Crystal, Symmetry, Case, Functional, Remark, Result
ZrO2:Be (3.12 cat%) in the monoclinic P21/c phase with compensating V_O on 1.56% of sites, -, "stress-free, one quasi-random Zr31BeO63 cell", GGA-PBEsol, not checked against measurements, average high-frequency dielectric constant ε∞ 5.21
gas-phase reaction SiH2Br2 + HF → SiHFBr2 + H2, -, -, ωB97M(2)//PBE0-D3(BJ), not checked against measurements; the barrier from the reactants' complex may be much higher, "enthalpy of activation at 298 K (one step, relative to separated reactants) 132.5 kJ/mol"
NbSi2, P6222, "free-standing 0.22 nm thick (0001) film, 1 atomic layer, 300 K, current along [10-10]", PBEsol on rescaled r2SCAN geometries, not checked against measurements; another spin state competes, ballistic conductance per unit width for a Fermi level shift of -0.2 eV 5.02 G₀/nm; ballistic conductance per unit width for a Fermi level shift of -0.1 eV 5.77 G₀/nm; ballistic conductance per unit width for a Fermi level shift of +0.1 eV 4.90 G₀/nm; ballistic conductance per unit width for a Fermi level shift of +0.2 eV 4.32 G₀/nm
gaseous Bi(SiH3)⁺, -, cation of: (silyl)bismuth, ωB97M-V//ωB97X-D3(BJ), -, multiplicity of the electronic ground state 2
Al3Ni, Pnma, stoichiometric crystal, r2SCAN + transition-state theory with r2SCAN vibrations, this method missed its lab check on diffusion in compounds; leaves out a mechanism that could be faster; a lower path may exist, "Ea of the net-transport (non-tracer) diffusivity of Al along b at 300 °C 2.08 eV; log10 D_Al (cm²/s) at 100 °C, ∥ b, net transport, not tracer -29.5; log10 D_Al (cm²/s) at 300 °C, ∥ b, net transport, not tracer -19.7; log10 D_Al (cm²/s) at 400 °C, ∥ b, net transport, not tracer -17.0; D0,b(Al), net-transport diffusion coefficient, not tracer 0.04 cm²/s; ΔV* for Al diffusion ∥ b (net transport, not tracer) 1.12 atomic volumes"
gas-phase reaction TiH → Ti + H, -, -, a collision-limit estimate on ωB97M(2)//PBE0-D3(BJ), not checked against measurements; a ground state's spin is unsure, upper limit of log10 k∞ (k∞ in s⁻¹) at 200 °C -8.7; upper limit of log10 k∞ (k∞ in s⁻¹) at 300 °C -4.6; upper limit of log10 k∞ (k∞ in s⁻¹) at 400 °C -1.7
TaN, P-6m2, "WC-type structure, in biaxial tension in (10-10), equal strains in the plane, free along its normal", r²SCAN, -, perpendicular strain ε⊥ at an in-plane biaxial strain of 12% -4.9 %; perpendicular strain ε⊥ at an in-plane biaxial strain of 14% -5.7 %; perpendicular strain ε⊥ at an in-plane biaxial strain of 16% -6.5 %; perpendicular strain ε⊥ at an in-plane biaxial strain of 17% -6.9 %; perpendicular strain ε⊥ at an in-plane biaxial strain of 18% -7.4 %
180° ferroelectric domain wall lying in the (11-20) plane of wurtzite Al0.625Sc0.375N, -, "the armchair inversion boundary, one random arrangement of 240 sites", r2SCAN+rVV10, not checked against measurements, wall energy 198 mJ/m²; mean barrier for sideways motion of the flat domain wall by one step 149 mJ/m²